Computed values

We ran optB88-vdW//rev-vdW-DF2 on the reaction Ru(Me-amd)2(CO)2* + O* → Ru(Me-amd)2(CO)* + CO2* on Ru(0001) precovered with 7.5 O per nm² (1.59 nm² cell, Me-amd: N,N'-dimethylacetamidinate) (remark: the same calculation in rev-vdW-DF2 missed its lab check on clean surfaces' barriers; the barrier may be far too high, as the path may not begin at the reactant's lowest pose; the barrier may be too low, as DFT didn't follow the whole path; DFT didn't follow the whole path) and found that its energy barrier measured from the isolated adsorbed reactants is 1.81 eV.
When the step NH3* + O* → NH2* + OH* on ZrSi2(021) in the setting with c < a < b, Si-terminated is calculated with rev-vdW-DF2 (remark: this method missed its lab check), the energy barrier measured from the isolated adsorbed reactants is 0.58 eV.
We ran RPBE//rev-vdW-DF2 on the ALD surface step Ir(CH2CHCH2)3* + O* → Ir(CH2CHCH2)2(CH2CHCH)* + OH* on Ir(111) with 7.4 nm⁻² of preadsorbed O (1.61 nm² surface supercell) (remark: the barrier may be far too high, as the path may not begin at the reactant's lowest pose) and found that its energy barrier measured from the isolated adsorbed reactants is 1.70 eV.
We ran optB88-vdW//rev-vdW-DF2 on the ALD surface step BH3* + F* → BH2* + HF* on Rh(111) with 11.9 nm⁻² of preadsorbed F (1.01 nm² surface supercell) (remark: the same calculation in rev-vdW-DF2 missed its lab check on clean surfaces' barriers; only an estimate, as no saddle converged) and found that its energy barrier measured from the isolated adsorbed reactants is 0.46 eV.
We ran optB88-vdW//rev-vdW-DF2 on the reaction Co(tmeda)Cl2* + SiI3* → Co(tmeda)Cl* + SiClI3* on Si-terminated CoSi2(111) (tmeda: tetramethylethylenediamine) (remark: the same calculation in rev-vdW-DF2 missed its lab check; close to its periodic image, so may depend on the cell's size; the path may rise further; the barrier may be far too high, as the path may not begin at the reactant's lowest pose; only an estimate, as no saddle converged) and found that its energy barrier measured from the isolated adsorbed reactants is 1.67 eV.
We ran RPBE//rev-vdW-DF2 on the reaction HCl* + O* → OH* + Cl* on Ni(111) (remark: the path may rise further; only an estimate, as no saddle converged) and found that its energy barrier measured from the isolated adsorbed reactants is 0.03 eV.
We ran rev-vdW-DF2 on the conversion of adsorbed HCOOH and adsorbed bromine into adsorbed HCOO and adsorbed HBr on Mo(111) (remark: this method missed its lab check; the path's real top is probably higher; only an estimate, as no saddle converged) and found that its energy barrier measured from the isolated adsorbed reactants is 1.51 eV.
When the reaction NiCl2* + Al* → AlCl* + NiCl* on Al-terminated NiAl(100) is calculated with optB88-vdW//rev-vdW-DF2 (remark: the same calculation in rev-vdW-DF2 missed its lab check; the saddle is only one stage's, and another may be higher; DFT didn't follow the whole path), the energy barrier measured from the isolated adsorbed reactants is 0.73 eV.
When H2O_ad + O_ad → 2 OH_ad on the mixed Al–Ru termination of RuAl(110) is calculated with r2SCAN+rVV10//rev-vdW-DF2 (remark: the same calculation in rev-vdW-DF2 missed its lab check; the slab's lower magnetic state isn't used), the energy barrier measured from the isolated adsorbed reactants is 0.31 eV.
We ran optB88-vdW//rev-vdW-DF2 on the reaction NiCl2* + SiCl3* → NiCl* + SiCl4* on Ni/Si-terminated NiSi(010) (axes b < a < c) (remark: the same calculation in rev-vdW-DF2 missed its lab check; the top lies below the separated reactants or products) and found that its energy barrier measured from the isolated adsorbed reactants is 0.46 eV.